At the HSE06 level, interstitial O in amorphous Ga-Zn oxide (Ga:Zn = 2:1) (mean over sites) (remark: a learned potential made the glass; not checked against measurements, and a related check on crystals missed; the RPA puts such levels lower in energy) shows a transition level below conduction band (0/-2) of 1.63 eV.
According to r2SCAN, the N-decorated V_O near the interface between the (100) face of orthorhombic HfO2 and amorphous SiO2 (0.7 Å into the orthorhombic HfO2 from interface 1) (remark: one site in one model; shallow levels aren't counted; the defect moves or rebonds away from this site; includes a wider rearrangement of the stack; a more oxidized form may be more stable; its depth differs with its charge) has a stable charge with the Fermi level at the VBM of orthorhombic HfO2 of 5 e and a stable charge with the Fermi level at the CBM of orthorhombic HfO2 of -1 e.
At the PBE0-D3(BJ)//ωB97X-D3(BJ) level, the gas-phase protolysis Nb(CH3O)3F2 + CH3OH → Nb(CH3O)4F + HF (remark: the same calculation in ωB97M-V missed its lab check on transition metals' reaction enthalpies) shows a reaction enthalpy at 298 K of 26.5 kJ/mol.
According to r2SCAN on HSE06 geometries, Fe on Si's site in 3C-SiC in F-43m (3C polytype, charge 0, spin 2, about C3v symmetry, nucleus: C with 3 Si at 1.86 to 1.89 Å and 1 Fe at 1.97 Å, 1.97 Å from the atom with the most spin, mean of 3 alike) (remark: may be spin-contaminated; in a test radical the isotropic part was over 25% off the all-electron value) has an isotropic ¹³C hyperfine coupling a of 6.01 MHz and an axial ¹³C hyperfine coupling b (A∥ = a + 2b) of 3.59 MHz.
According to rev-vdW-DF2 on r2SCAN+rVV10 geometries, the reaction Si-C + HBr → Si-Br + H-C of one molecule with one Si-C bond in hybrid organosilica glass (SiCOH) with CH2 substituted for one in four bridging oxygens (simulation cell Si32C16O48H32) (at one 1.85 Å bond picked as typical, with the attacked Si bonded to 2 O and 2 C, and the leaving C to 2 H and 2 Si at angles of 109°, 109° and 110° to the bond) (remark: not checked against measurements; the glass is a bond-switching model) has an energy of the molecule beside the bond before it reacts (relative to the free gas and the empty glass) of 0.27 eV.
According to r2SCAN+rVV10, a freestanding Hf0.5Zr0.5O2 membrane with (011) faces and 8 cation layers, derived from the centrosymmetric Pbcn polymorph (indexed on a 4.9 × 5.7 × 5.2 Å cell, Hf and Zr in alternate planes, with 3 H2O taken up on each face per 38 Å² cell) (remark: this method missed its lab check) has a surface energy (mean of both faces, relative to the crystal and free H2O at 0 K) of -0.12 J/m² and an energy change from the bare film (per H2O taken up, negative if favorable) of -1.642 eV.
At the r2SCAN level, diffusion of the pair of substitutional Ni and a vacancy on Al sites along the (112)[1-10] symmetric tilt grain boundary in θ-CuAl2 (remark: not checked against measurements; the defect's lowest form includes an antisite, and might come apart) shows a segregation energy from the same defect in bulk CuAl2 (negative if bound) of -2.12 eV.
According to r2SCAN, an In atom (with a share of the trapped electrons; neighbours O at 2.05, 2.15, 2.39 and 2.60 Å; nearest metal Zn at 2.55 Å; 3.89 Å from the defect) at an O vacancy holding one H (charge -1; as H on metal; the missing O was bonded to 3 In and 1 Zn; nearest metals In at 2.0 Å, Zn at 2.4 Å, In at 2.4 Å, In at 2.5 Å and Zn at 2.9 Å) in amorphous In-Ga-Zn oxide (In:Ga:Zn = 2:1:3) (remark: a learned potential made the glass; metals trap two of the electrons, and in HSE06 such forms are almost never as stable as charge +1; includes a lasting rearrangement of the glass) has a gain of s electrons in the atom's sphere (relative to the same atom without the defect) of 0.26.
At the r2SCAN level, 4H-SiC (P63mc) doped with 3.8×10²⁰ cm⁻³ Te (0.781% of the C sublattice) (periodic array of neutral dopants, site beside 4 Si (hexagonal), at the undoped r2SCAN lattice, site symmetry m, no spin-orbit coupling) (remark: not checked against measurements; another form is close in energy, and other methods may prefer it) shows a shift of the valence band edge on doping (aligned at the host's cores) of 0.023 eV, a spectral weight kept by the valence band edge of 95 %, a share of the valence band edge on Te of 7.6 %, a shift of the conduction band edge on doping (aligned at the host's cores) of -0.025 eV, a spectral weight kept by the conduction band edge of 81 % and a share of the conduction band edge on Te of 1.5 %.
At the r2SCAN level, Ce_Ga in GaN (charge +1) shows an on-site force constant of Ce (softest direction) of 16.0 eV/Å², an on-site force constant of Ce (intermediate direction) of 18.8 eV/Å² and an on-site force constant of Ce (stiffest direction) of 18.8 eV/Å².
At the DLPNO-CCSD(T)/CBS//B3LYP-D4 plus ωB97M-V/SMD solvation level, F⁻-induced Si–O bond scission in Si(CH3)(OH)2–OSiH3 (low-k SiCOH cluster model) in aqueous solution (1 further explicit water, etchant at 1 mol/L, associative path) (remark: this method missed its lab check; with so few waters the barrier may be far off) shows a Gibbs energy barrier at 25 °C (largest rise from the reactants or any minimum reached first) of 36.7 kJ/mol and a log10 of the Eyring rate per bond in s⁻¹ (25 °C, 1 mol/L of etchant) of 6.4.
According to PBEsol on HSE06 geometries, Si on B's site next to a vacancy of B in h-BN in P63/mmc (at the measured lattice, charge -3, spin 1/2, about C1 symmetry, nucleus: N with 2 B at 1.38 to 1.39 Å, 2.56 Å from the atom with the most spin) has an isotropic ¹⁴N hyperfine coupling a of 6.76 MHz, an axial ¹⁴N hyperfine coupling b (A∥ = a + 2b) of 0.98 MHz, a quadrupole coupling eQVzz/h of ¹⁴N of -2.07 MHz and a net spin on the atom (in its Voronoi cell) of 0.023 electrons.
At the r2SCAN+rVV10 level, the band of the C-C stretch of CH bonded to two C and Mo (mixed with the bend of CH bonded to two C and Mo; bend of CH bonded to two C and two Mo; the 2nd highest in wavenumber of 3 such; 2 modes per cell) at the reacting site after the step aniline → NHPh* + H* (aniline dissociates at a bond to H) on bare molybdenum (110) substrate (1.1 nm² cell) (remark: such values missed their lab check in r2SCAN+rVV10; the product may have lower forms) shows a harmonic wavenumber of the band's lowest mode of 1329 cm-1 and a harmonic wavenumber of the band's highest mode of 1350 cm-1.
At the HSE06 level, a nearest-neighbor Ga_Ge–Vac_O pair in rutile GeO2 in P4_2/mnm (charge 0, spin 1/2, about Cs symmetry, nucleus: O with 2 Ge at 1.86 to 1.88 Å and 1 Ga at 1.89 Å, 1.86 Å from the atom with the most spin) (remark: this charge is never the stable one) shows a principal ¹⁷O hyperfine value (smallest in size) of -118 MHz, a principal ¹⁷O hyperfine value (middle in size) of -118 MHz, a principal ¹⁷O hyperfine value (largest in size) of -153 MHz and a core-polarization part of the isotropic ¹⁷O hyperfine coupling of 6.88 MHz.
At the r2SCAN level, interstitial O near the interface of Al2O3 on As-terminated In0.5Ga0.5As(001) (2.9 Å into the amorphous Al2O3 from interface 1, the upper As-terminated (001) face of In0.5Ga0.5As against Al2O3, bonded to 3 Al at charge -2, Fermi level at the VBM of In0.5Ga0.5As, against O2 molecules) (remark: one site in one model; includes a wider rearrangement of the stack; the defect moves or rebonds away from this site; not converged with the cell's size; not checked against measurements) shows a formation energy (charge -2) of -3.00 eV.
At the r2SCAN-D4//ωB97X-D3(BJ) level, the gas-phase dissociative ionization e⁻ + MgCl(NEtMe) → MgCl + NEtMe⁺ (rearranged) + 2 e⁻ (remark: not checked against measurements) shows a thermochemical threshold energy at 0 K of 8.03 eV.